* P2N7H12Br (No. 2): r2SCAN+rVV10 computed bandgap energy 5.0 eV
* V3W3Sn2 (R32): r2SCAN meta-GGA unscreened Drude plasma energy 3.02 eV, position of the lowest plasmon resonance 20.72 eV, solar absorptance at zero transmittance 40 %, luminous transmittance of a 10 nm thick film 15 %, spectral extent of optical hyperbolicity 0.00 eV, interband ε_2 averaged over 800–2500 nm 40